Q: What does HSE06 (VASP, on a learned potential's structure) give for Se hopping along O-Si⁴⁺-O in amorphous SiO2, model B (around 110: Si-O-Si 144° and 135°) at -2.1% strain with charge -1?
A: The formation energy (references: atom in bulk crystalline Si, host with the same charge) is 2.38 eV and the migration barrier height ΔE_m is 0.21 eV.

Q: What does the mean of r2SCAN and BEEF-vdW give for oxygen on a monolayer of Pt on Ru(0001), after 300 L of O2 at 600 K?
A: The E_ad of the most recently adsorbed O atoms is -0.368 eV and the average O adsorption energy is -0.309 eV.

Q: What does r2SCAN (our DFT code, on a learned potential's structure) give for the Cl-doped Ir Σ13(134) boundary (dopant on the loose substitutional site)?
A: The grain boundary specific resistivity is 0.8026 fΩ m².

Q: What does ωB97M-V (PySCF) give for CO leaving H3Si-OCF?
A: The barrier height is 0.482 eV and the reaction energy is -2.189 eV.

Q: What does PET-MAD (a learned potential) give for O2/Os(0001) (strain ε = +2%, θ_O = 3/4 ML)?
A: The O2 dissociation activation energy E_a is 0.00 eV and the O2 dissociative chemisorption energy is -5.02 eV.

Q: What does r2SCAN give for silicon contacted by amorphous Co0.50Si0.50 (sample 1) with P in place of Si at site 2 of plane 4 (4 neighboring Si atoms)?
A: The V_doped − V_undoped is -1.22 Å^3, the post-dopant-removal residual energy is 0.00041 eV and the magnitude of the volume change remaining once the dopant is removed is 0.27 Å^3.

Task: estimate the a tunnelling model on HSE06 + spin-orbit coupling result for substitutional P on Si site 1 of plane 3, with 4 Si nearest neighbors, in wide sample 1 of an amorphous Ti0.50Si0.50 contact to Si.
Answer: log₁₀[ρ_c/(Ω cm²)] -9.36

Q: What does r2SCAN give for a (10-11) grain boundary in Ru with O in hole 3?
A: The E_seg per defect is -0.63 eV, the grain boundary energy is -0.194 J/m^2, the GB excess volume is 0.630 Å and the grain boundary specific resistivity is 0.6641 fΩ m².

Task: estimate the HSE06 result for Si migration along O-Si⁴⁺-O in amorphous SiO2 (model A, around site 40, Si-O-Si angles 128° and 128°).
Answer: energy of formation relative to the atom in the silicon crystal 5.06 eV, energy difference for the hop (final minus initial) -2.33 eV and migration barrier height ΔE_m 1.41 eV

Task: estimate the PET-MAD (a learned potential) result for the Si³⁺–Si³⁺–O jump of O in SiO2/Si(001) interface model B (entry 2, 2.26 Å Si–Si bond, 125° Si–O–Si angle).
Answer: energy difference for the hop (final minus initial) 6.40 eV and migration barrier height ΔE_m 6.76 eV

Task: estimate the r2SCAN (VASP, relaxed) result for the Sb-for-Si substitution on the amorphous side of the Ti0.33(Si,Ge)0.67/Si0.5Ge0.5 junction (sample 1, site 13, local environment: 4 Ti, 1 Ge, 2 Si).
Answer: segregation energy with respect to a bulk site -1.11 eV, ΔΦ_Bn -0.0679 eV and V_doped − V_undoped 19.1 Å^3

Q: What does MP2 (Psi4) give for H3Si–Cl bond activation via SiHCl insertion?
A: The barrier to insertion is 8.63 kJ mol⁻¹ and the ΔE of reaction is -198.04 kJ mol⁻¹.

Q: What does PET-MAD (a learned potential) give for the Mo Σ17(530) GB (configuration 2) with interstitial B in position 1?
A: The E_seg per defect is -3.17 eV, the grain boundary energy is 0.202 J/m^2 and the GB excess volume is 0.341 Å.

Q: What does HSE06 + spin-orbit coupling give for silicon contacted by amorphous Ti0.50Si0.50 (sample 11) with Ga in place of Si at site 1 of plane 3 (4 neighboring Si atoms)?
A: The segregation energy with respect to a bulk site is -0.868 eV and the ΔΦ_Bn is 0.254 eV.

Task: estimate the PET-MAD (a learned potential) result for oxygen on a monolayer of Ir on Ag on Pd(111).
Answer: oxygen adsorption energy (θ = 1/4 ML) -3.96 eV, E_ads(O) from 1/4 to 1/2 ML -3.04 eV, differential adsorption energy of oxygen on going from 1/2 to 1 monolayer -1.64 eV and perpendicular O–substrate stretch at θ = 1/4 ML 518 cm⁻¹

Task: estimate the PET-MAD (a learned potential, unrelaxed) result for substitutional Sn on Si site 1 (2 Ge and 2 Si neighbours) in plane 4 of the a-Ti0.50(Si,Ge)0.50/Si0.5Ge0.5 contact (wide sample 1).
Answer: segregation energy with respect to a bulk site -0.0508 eV

Q: What does the mean of r2SCAN and BEEF-vdW give for an O adlayer on a monolayer Mo film on the Re(0001) substrate?
A: The oxygen adsorption energy (θ = 1/4 ML) is -4.36 eV, the E_ads(O) from 1/4 to 1/2 ML is -4.22 eV, the differential adsorption energy of oxygen on going from 1/2 to 1 monolayer is -3.42 eV, the ΔΦ at 1/4 ML is 0.0027 eV, the perpendicular O–substrate stretch at θ = 1/4 ML is 516 cm⁻¹ and the energy to exchange the top two layers with adsorbed oxygen is 0.48 eV/atom.

Q: What does HSE06 (VASP) give for oxygen adsorbed on Zr(0001) strained by +0.8%?
A: The oxygen adsorption energy (θ = 1/4 ML) is -6.26 eV and the ΔΦ at 1/4 ML is -0.23 eV.

Q: What does PET-MAD (a learned potential, unrelaxed) give for the Si/amorphous Ti0.62Si0.38 interface (sample 1) with In in place of Si at site 4 of layer 2 (neighboring atoms: 1 Ti and 4 Si)?
A: The segregation energy with respect to a bulk site is -0.607 eV.

Q: What does PET-MAD (a learned potential, grain ang: 16, relaxed ang: 11) give for the Mo Σ5(310) GB with interstitial S (site 1) and C substituting for Mo at the small-volume site?
A: The E_seg per defect is -1.56 eV, the grain boundary energy is -1.55 J/m^2 and the GB excess volume is 1.36 Å.

Task: estimate the r2SCAN (VASP, on a learned potential's structure, mesh: 2, spin orbit: False) result for silicon migration across the Ge–O–Si²⁺ bridge (no. 10, germanium in place of another Si²⁺, Si–O–Si = 139°) in model A of the (001) silicon/SiO2 interface strained by +2.0%.
Answer: energy difference for the hop (final minus initial) 0.917 eV and migration barrier height ΔE_m 2.15 eV

Q: What does r2SCAN (VASP, relaxed) give for B for Si in plane 2 (site 1, with 4 Si as neighbours) at a contact of amorphous Ti0.50Si0.50 on Si, sample 14?
A: The segregation energy with respect to a bulk site is -0.651 eV, the ΔΦ_Bn is 0.161 eV and the V_doped − V_undoped is -5.61 Å^3.

Task: estimate the PET-MAD (a learned potential) result for a Σ5 (210) boundary in cobalt.
Answer: grain boundary energy 1.50 J/m^2 and GB excess volume 0.275 Å

Task: estimate the PET-MAD (a learned potential, unrelaxed) result for indium incorporated on the silicon site surrounded by 1 Ti, 1 Ge and 3 Si (plane 1, site 1) in sample 17 of Si0.5Ge0.5 contacted with amorphous Ti0.50(Si,Ge)0.50.
Answer: segregation energy with respect to a bulk site -0.292 eV

Task: estimate the HSE06 + spin-orbit coupling result for Sn for Si in the film (site 8, with 8 Ti and 1 Si as neighbours) at a contact of amorphous Ti0.62Si0.38 on Si, sample 2.
Answer: segregation energy with respect to a bulk site 0.781 eV and ΔΦ_Bn 0.0408 eV

Task: estimate the LDA (CP2K, on a learned potential's structure) result for a Σ = 19 (331) grain boundary in Ir with S inserted into cavity 1.
Answer: grain boundary specific resistivity 0.8878 fΩ m²

Q: What does PET-MAD (a learned potential) give for C migration along the NH–Si⁴⁺–O path (NH replacing O) at the Si(001)/SiO2 interface (model A, around site 4, Si–O–Si angles of 126° and 162°)?
A: The energy difference for the hop (final minus initial) is 0.960 eV and the migration barrier height ΔE_m is 3.35 eV.

Task: estimate the r2SCAN (VASP, relaxed) result for S for Ge in plane 2 (site 8, with 1 Ti, 1 Ge and 2 Si as neighbours) at a contact of amorphous Ti0.50(Si,Ge)0.50 on Si0.5Ge0.5, wide sample 1.
Answer: segregation energy with respect to a bulk site -1.84 eV, ΔΦ_Bn -0.185 eV and V_doped − V_undoped 8.91 Å^3

Task: estimate the r2SCAN (VASP, relaxed) result for carbon in place of germanium at site 9, coordinated to 7 Ti and 1 Si, inside the amorphous Ti0.33(Si,Ge)0.67 layer contacting the Si0.5Ge0.5 substrate (sample 2).
Answer: segregation energy with respect to a bulk site 0.0411 eV, ΔΦ_Bn -0.0601 eV and V_doped − V_undoped -5.16 Å^3

Q: What does a tunnelling model on HSE06 + spin-orbit coupling give for P in a void of the film (site 2, with 3 Zr and 3 Si as neighbours) at a contact of amorphous Zr0.50Si0.50 on Si, sample 2?
A: The log₁₀[ρ_c/(Ω cm²)] is -8.72.

Q: What does r2SCAN give for Sb for Si in plane 2 (site 4, with 3 Ti and 3 Si as neighbours) at a contact of amorphous Ti0.50Si0.50 on Si, sample 14?
A: The V_doped − V_undoped is 13.5 Å^3, the post-dopant-removal residual energy is 0.00015 eV and the magnitude of the volume change remaining once the dopant is removed is 0.36 Å^3.

Task: estimate the PET-MAD (a learned potential, grain ang: 18, relaxed ang: 13) result for a Σ9(114) grain boundary in Cu with C in hole 1 and C in hole 2.
Answer: E_seg per defect 0.00187 eV, grain boundary energy 0.67 J/m^2 and GB excess volume 0.544 Å